{"formula": "BeWN2", "sg": "P63mc", "case": "(10-10) slab", "xc": "r2SCAN meta-GGA", "work function [eV]": 4.14}
{"formula": "PbGe7O16", "sg": "P1", "case": "spin polarisation off", "xc": "HSE06 hybrid DFT", "volume [Å³ per atom]": 16.3}
{"formula": "Ca3Al2Ti3O12", "sg": "Ia-3d", "xc": "DFT (PBEsol)", "volume [Å³ per atom]": 11.6}
{"formula": "Zr3Ge2AsSeS2", "sg": "P-4m2", "xc": "r2SCAN meta-GGA", "volume [Å³ per atom]": 18.5}
{"formula": "GeSeS", "sg": "I212121", "case": "(1 1 2) slab", "xc": "r2SCAN+rVV10", "surface energy [J/m²]": 0.53}
{"formula": "FeNi2Te", "sg": "Amm2", "xc": "r2SCAN meta-GGA", "remark": "the magnetic order is undecided", "largest atomic moment [μB]": 3.12, "magnetisation [T]": 0.63, "size of the spin polarisation at Fermi level [%]": 5, "lead of parallel spins over the best other order [meV per magnetic atom]": 1}
{"formula": "HgGeSe", "sg": "P21/m", "case": "(1 1 0) slab", "xc": "r2SCAN+rVV10", "surface energy [J/m²]": 0.36}
{"formula": "MgAl2GeP4", "sg": "Pmn21", "xc": "HSE06 hybrid DFT", "calculated least direct gap [eV]": 2.49}
{"formula": "MgNbO3", "sg": "P-1", "xc": "r2SCAN meta-GGA", "formation energy [eV per atom]": -2.86}
{"formula": "Ti2AlB6", "sg": "P6/mmm", "xc": "r2SCAN meta-GGA", "volume [Å³ per atom]": 8.5}
{"formula": "SrSnF6", "sg": "P42/m", "case": "(1 0 2) slab, against: CdTe", "xc": "r2SCAN+rVV10", "semilocal ionisation energy [eV]": 9.91, "semilocal electron affinity [eV]": 3.98}
{"formula": "CaMg7Ni2O10", "sg": "C2/m", "xc": "r2SCAN+U+rVV10, without spin-orbit coupling, at 300 K", "density-of-states mass of the electrons [mₑ]": 4.14, "density-of-states mass of the holes [mₑ]": 7.13}